crystal	space group	system	theory	remark	result
(100)-oriented tetragonal NaZnP surface	P4/nmm	t<sub>film</sub> = 8.0 Å	HSEsol	-	computed electronic band gap 1.38 eV
triclinic AlIn<sub>7</sub>O<sub>12</sub>	P1	-	DFT-PBEsol	-	average electron effective mass 0.16 mₑ
InAlAsN	P3m1	-	DFT-PBEsol	doubtful: the cell and its end members may not have kept one structure	enthalpy of mixing ΔH<sub>mix</sub> from the P3m1 end members InAlN<sub>2</sub> and InAlAs<sub>2</sub> 355.9 meV/atom
monoclinic K<sub>4</sub>AgAuP<sub>2</sub>	C2/m	-	DFT-PBEsol	-	formation enthalpy -0.41 eV/atom